Compound & Symmetry & Case & Functional & Remark & Result \\
\hline
monoclinic HfO2 & P21/c & Cr on Hf's site, charge -1, spin 3/2, about C1 symmetry, nucleus: Cr with 6 O at 1.92 to 2.23 Å, part of the defect and with the most spin & HSE06 & - & N↑ − N↓ in the atom's Voronoi cell 2.891 electrons; local s-channel spin population (PAW-sphere projection) 0.023 electrons; spin-up minus spin-down p occupation in the atom's PAW sphere 0.024 electrons; d-orbital spin population in the atom's PAW sphere 2.843 electrons \\
zinc-blende gallium phosphide & - & vacancy-vacancy pair (Vac_P–Vac_Ga), charge -1, spin 1/2, about Cs symmetry, nucleus: Ga with 4 P at 2.36 to 2.38 Å, 3.71 Å from the atom with the most spin, mean of 2 alike & DD-PBE0 on HSE06 geometries & this charge is never the stable one & N↑ − N↓ in the atom's Voronoi cell 0.008 electrons \\
zinc-blende Si0.5Ge0.5 & - & vacancy-B pair (Vac_Si–B_Ge), an ordered alloy, charge 0, spin 1/2, about Cs symmetry, nucleus: Ge with 4 Si at 2.40 to 2.41 Å, 3.95 Å from the atom with the most spin, mean of 2 alike & PBEsol on HSE06 geometries & - & N↑ − N↓ in the atom's Voronoi cell 0.030 electrons \\
IGZO (InGaZnO4) & P2/m, monoclinic & vacancy-vacancy pair (Vac_Zn–Vac_O), Ga and Zn ordered in rows, charge +1, spin 1/2, on the O site with 2 Ga and 2 Zn at a mean 1.99 Å, about C1 symmetry, nucleus: Ga with 4 O at 1.84 to 1.96 Å, 3.84 Å from the atom with the most spin & DD-PBE0 on HSE06 geometries & - & N↑ − N↓ in the atom's Voronoi cell -0.001 electrons \\
diamond cubic silicon & Fd-3m, cubic & Fe-B pair (Fe_i–B_Si), charge 0, spin 3/2, about C3v symmetry, nucleus: Si with 1 B at 2.13 Å, 3 Si at 2.37 to 2.47 Å and 1 Fe at 2.56 Å, 2.56 Å from the atom with the most spin, mean of 3 alike & DD-PBE0 on HSE06 geometries & - & N↑ − N↓ in the atom's Voronoi cell 0.017 electrons \\
HfZrO4 & Pc & vacancy of O next to a vacancy of Zr, polar orthorhombic phase, Hf and Zr in alternate (001) planes, charge -1, spin 1/2, on the O site with 1 Hf and 2 Zr at a mean 2.11 Å, about C1 symmetry, nucleus: Hf with 7 O at 2.04 to 2.26 Å, 2.09 Å from the atom with the most spin & DD-PBE0 on HSE06 geometries & this charge is never the stable one & N↑ − N↓ in the atom's Voronoi cell -0.013 electrons \\
alpha-quartz SiO2 & P3221 & Ir on Si's site, charge +2, spin 1/2, about C2 symmetry, nucleus: Si with 4 O at 1.58 to 1.74 Å, 3.2 Å from the atom with the most spin, mean of 2 alike & HSE06 & - & N↑ − N↓ in the atom's Voronoi cell 0.003 electrons; spin-up minus spin-down p occupation in the atom's PAW sphere 0.001 electrons; d-orbital spin population in the atom's PAW sphere 0.001 electrons \\
4H-SiC & P63mc & Cl on C's site next to a vacancy of Si, 4H polytype, charge +2, spin 3/2, on the hexagonal site of Si and the quasi-cubic site of C, about Cs symmetry, nucleus: C with 3 Si at 1.84 to 1.85 Å, with the most spin, mean of 3 alike & r²SCAN on HSE06 geometries & a state with opposed spins is lower; the ground state is unsure & N↑ − N↓ in the atom's Voronoi cell 0.750 electrons \\
monoclinic zirconia & - & vacancy-vacancy pair (Vac_O–Vac_O), charge -1, spin 1/2, on the O site with 4 Zr at a mean 2.21 Å and the O site with 4 Zr at a mean 2.21 Å, about Ci symmetry, nucleus: Zr with 5 O at 2.06 to 2.26 Å, with the most spin, mean of 2 alike & DD-PBE0 on HSE06 geometries & - & N↑ − N↓ in the atom's Voronoi cell 0.280 electrons \\
w-aluminum nitride & - & Si at the N position, charge +1, spin 1, about Cs symmetry, nucleus: Al with 4 N at 1.86 to 1.93 Å, 4.7 Å from the atom with the most spin, mean of 2 alike & PBEsol on HSE06 geometries & - & N↑ − N↓ in the atom's Voronoi cell 0.009 electrons \\
zirconium silicate (ZrSiO4) & I4_1/amd, tetragonal & O vacancy defect, charge -1, spin 1/2, about Cs symmetry, nucleus: Zr with 7 O at 2.21 to 2.37 Å, with the most spin & HSE06 & - & N↑ − N↓ in the atom's Voronoi cell 0.684 electrons; local s-channel spin population (PAW-sphere projection) 0.059 electrons; spin-up minus spin-down p occupation in the atom's PAW sphere -0.002 electrons; d-orbital spin population in the atom's PAW sphere 0.499 electrons; f-orbital spin population in the atom's PAW sphere 0.001 electrons \\
beta-gallium oxide & C2/m, monoclinic & Cr at the Ga position, charge +2, spin 1/2, on the Ga site with 4 O at a mean 1.84 Å, about Cs symmetry, nucleus: Cr with 4 O at 1.67 to 1.71 Å, part of the defect and with the most spin & PBEsol on HSE06 geometries & - & N↑ − N↓ in the atom's Voronoi cell 0.889 electrons \\
rutile titanium dioxide & - & Cu at the Ti position, charge +2, spin 5/2, about C1 symmetry, nucleus: Ti with 6 O at 1.82 to 2.13 Å, 3.19 Å from the atom with the most spin & r²SCAN on HSE06 geometries & a lower, rearranged state exists & N↑ − N↓ in the atom's Voronoi cell -0.040 electrons \\
zircon-type hafnium silicate & - & Si vacancy defect, charge -1, spin 1/2, about C1 symmetry, nucleus: Hf with 8 O at 1.95 to 2.36 Å, 4.26 Å from the atom with the most spin & DD-PBE0 on HSE06 geometries & - & N↑ − N↓ in the atom's Voronoi cell 0.002 electrons \\
Si2N2O & Cmc21 & vacancy of Si, charge -1, spin 1/2, about C1 symmetry, nucleus: Si with 1 O at 1.63 Å and 3 N at 1.71 to 1.74 Å, 1.71 Å from the atom with the most spin, the lower in isotropic coupling's size of 2 such & r²SCAN on HSE06 geometries & this charge is never the stable one & N↑ − N↓ in the atom's Voronoi cell 0.004 electrons \\
hexagonal lanthanum oxide & P-3m1, trigonal & vacancy-vacancy pair (Vac_O–Vac_O), charge +1, spin 1/2, on the O site with 6 La at a mean 2.73 Å and the O site with 4 La at a mean 2.39 Å, about Cs symmetry, nucleus: La with 5 O at 2.32 to 2.77 Å, 4.09 Å from the atom with the most spin, mean of 2 alike & DD-PBE0 on HSE06 geometries & - & N↑ − N↓ in the atom's Voronoi cell 0.106 electrons \\
beta-silicon nitride & - & Pt at the Si position, charge +1, spin 1/2, about Cs symmetry, nucleus: Pt with 4 N at 1.84 to 2.00 Å, part of the defect and with the most spin & HSE06 & - & N↑ − N↓ in the atom's Voronoi cell 0.393 electrons; local s-channel spin population (PAW-sphere projection) -0.001 electrons; spin-up minus spin-down p occupation in the atom's PAW sphere 0.026 electrons; d-orbital spin population in the atom's PAW sphere 0.319 electrons \\
tetragonal rutile tin dioxide & - & Ga at the Sn position, charge 0, spin 1/2, about C2v symmetry, nucleus: Sn with 6 O at 2.05 to 2.08 Å, 4.19 Å from the atom with the most spin, mean of 4 alike & PBEsol on HSE06 geometries & - & N↑ − N↓ in the atom's Voronoi cell -0.001 electrons \\
wurtzite zinc oxide & P6_3mc, hexagonal & vacancy-N pair (Vac_Zn–N_O), charge 0, spin 1/2, about C1 symmetry, nucleus: Zn with 3 O at 1.96 to 1.99 Å and 1 N at 1.99 Å, 1.99 Å from the atom with the most spin & HSE06 & this charge is never the stable one & N↑ − N↓ in the atom's Voronoi cell 0.011 electrons; local s-channel spin population (PAW-sphere projection) -0.003 electrons; d-orbital spin population in the atom's PAW sphere 0.012 electrons \\
tetragonal strontium titanate & - & Sr vacancy defect, charge -1, spin 1/2, about C1 symmetry, nucleus: O with 2 Ti at 1.88 to 2.07 Å and 2 Sr at 2.65 to 2.71 Å, 2.74 Å from the atom with the most spin, mean of 2 alike & r²SCAN on HSE06 geometries & this charge is never the stable one; some of the distortion may be the host's own & N↑ − N↓ in the atom's Voronoi cell 0.035 electrons \\